Computed values

r2SCAN gives CrRhPt2 in P4/mmm a mean atomic volume of 14 Å³ per atom.

r2SCAN+rVV10 gives triclinic ZrAs2Se5 in P-1 a mean atomic volume of 26 Å³ per atom.

r2SCAN+rVV10 predicts that orthorhombic Cu2HfS3 in Pnma (spin polarisation off) has a crystallographic density Dx of 6.25 g/cm³ and a cohesive energy of 5.05 eV atom⁻¹.

r2SCAN+DMFT at 600 K with U = 7.5 eV and a fixed double counting gives trigonal Li4NiCuN2 in P-3m1 (u: 7.5, double counting: fixed, bands: r2scan, kelvin: 600) a magnetic-ion PDOS normalized to the total DOS at the poorer DMFT gap edge (0 when the gap is absent or determined by a wide band) of 0.00 %.

r2SCAN predicts that triclinic Ga2TaO5 in P1 has a magnetic moment per atom of 0.0 μ_B/atom.

HSE06 gives orthorhombic Cu3Te4Cl4 in Fddd a calculated bandgap of 0.3 eV.

r2SCANh predicts that BaZrSe3 in Pnma has a calculated minimum direct energy gap of 1.13 eV, a calculated electronic band gap Eg with SOC included of 1.07 eV, a crystallographic density Dx of 5.55 g/cm³ and an energy relative to competing phases of -27 meV atom⁻¹.

r2SCAN predicts that monoclinic Ta2NiH3 in Cc has an elastic shear modulus of 96 GPa and a Young's modulus of elasticity of 251 GPa.